First-principles data

Zn7GeF16 (space group Pm, monoclinic) was studied in r²SCAN+rVV10, where its volume per atom equals 11.8 Å^3/atom.

Within r²SCAN+rVV10, CsHf8Nb8Si16Sb9Te7 (space group P4mm, tetragonal) is found to have a ρ of 6.86 g/cc, an energy above the lowest-energy combination of other phases of 49 meV atom⁻¹, a crystal binding energy relative to isolated atoms of 5.28 eV atom⁻¹ and a total DOS at the Fermi energy of 0.24 per eV per atom.

Within HSE06, a neutral O vacancy in RbKTa2Te2O12 (space group Imm2) is found to have a vacancy-induced Δμ_tot of 0.00 Bohr magnetons.

Within r²SCAN+rVV10, the Na3Ba4CuTe4F4 (1 1 0) surface (space group P-42m, tetragonal) is found to have a γ_surf of 0.75 J m-2.

Within r2SCAN, YZrRe3Os (space group P-6m2, hexagonal) is found to have a ρ of 14.48 g/cc, a crystal binding energy relative to isolated atoms of 7.10 eV atom⁻¹ and a total DOS at the Fermi energy of 0.795 per eV per atom.

Within r²SCAN+U+rVV10, the (101) surface of CuGeO3 (space group C2/m) is found to have a γ_surf of 0.31 J m-2.

CsPd9Sb4 (space group I4/mcm, tetragonal) (nonmagnetic calculation) was studied in r2SCAN, where its volume per atom equals 19.4 Å^3/atom.

Within r2SCAN, the double perovskite Sr2CaWO6 (0 0 1) surface (space group P21/c, monoclinic) is found to have a γ_surf of 1.11 J m-2.

Within r2SCAN, the LiNbFeSi (3 3 1) surface (space group F-43m, cubic) (nonmagnetic calculation) (remark: may be polar) is found to have a γ_surf of 2.17 J m-2.

Mg27Ni8TcO36 (space group P4/mmm, tetragonal) was studied in r²SCAN+U (remark: the magnetic order is undecided), where its magnetic moment per atom equals 0.01 Bohr magnetons per atom.

The (01-12) surface of K2BaO2 (space group P-3m1) was studied in band alignment in G0W0 (on r²SCAN's bands), where its ionization energy (G0W0) equals 3.96 eV and its depth of the G0W0 quasiparticle conduction band edge below the vacuum level equals -0.26 eV.

Ca2HfZrN4 (space group P2/m, monoclinic) was studied in r2SCAN, where its magnetic moment per atom equals 0.00 Bohr magnetons per atom.